At the r²SCAN+rVV10 level, the reaction Ge2H6(g) → GeH3* + GeH3* (dissociative adsorption; the two halves go to facing atoms of two dimer rows) at whichever two nearby dimer atoms give the lowest path (bare Si and bare Si) on clean Si(001)-2×1, strained by +3.0% in its plane (2.51 nm² cell) (remark: the path was followed in a higher electronic state) shows a length of the new Ge-Si bond in the product (shorter of two) of 2.38 Å and a length of the new Ge-Si bond in the product (longer of two) of 2.38 Å.